Calculated properties

Li5VO(PO4)2 in No. 72 / r2SCAN+U / electron effective mass me* along the c direction: 1.1 m_e
La2AuAl2 in No. 12 / DFT-r2SCAN / ρλ along the worst axis: 31.5 ×10⁻¹⁶ Ω m²
BaAu2GaGe in No. 129 / DFT-r2SCAN / electric field gradient Vzz at Ba: 2.04 ×10²¹ V/m² / η of the EFG at Ba: 0.00 / absolute value of eQV_zz/h at the barium nucleus: 11.7 MHz / highest NQR transition frequency for Ba: 5.83 MHz / electric field gradient Vzz at Ga: -1.81 ×10²¹ V/m² / η of the EFG at Ga: 0.00
V2CrRh9 in No. 123 / DFT-r2SCAN / bulk elastic modulus: 260 GPa
Cs3AgF5 in No. 127 / DFT-HSE06 / calculated energy band gap: 2.97 eV
TiIr2 in C2/m / DFT-r2SCAN / colour parameter L*: 82 / colour parameter a*: -1 / CIELAB b*: -2 / CIE 1976 a,b chroma: 2
La2RhIn in No. 62 / DFT-r2SCAN / colour parameter L*: 75 / colour parameter a*: -1 / CIELAB b*: 1 / CIE 1976 a,b chroma: 1
Cu6CmO8Cl in No. 225 / DFT-r2SCAN / Cm magnetic moment: 5.99 μB
MgMnSnS4 in No. 74 / DFT-HSE06 / calculated energy band gap: 0.59 eV
C18H4Cl4N4S4 in No. 2 / r2SCAN+rVV10 / hole effective mass at 9° from [011]: 0.47 m_e / mh at 22° to the (100) plane normal: 3.2 m_e / hole effective mass at 25° from [1−10]: 7.4 m_e
NaI·H2O in No. 51 / r2SCAN+rVV10 / electron effective mass me* along the c direction: 0.31 m_e / electron mass parallel to the a-axis: 0.36 m_e / electron effective mass along the b axis: 0.37 m_e
Sc3PbB in Pm-3m / DFT-r2SCAN / C11: 197 GPa / C12: 27.9 GPa / C44: 64.9 GPa